Computed values

Compound; Symmetry; Method; Computed direct band gap [eV]
CdMg7S5Se3; P3m1, no. 156; DFT-HSE06; 3.335
B2AsBi; P-4m2, no. 115; CAM-B3LYP; 4.047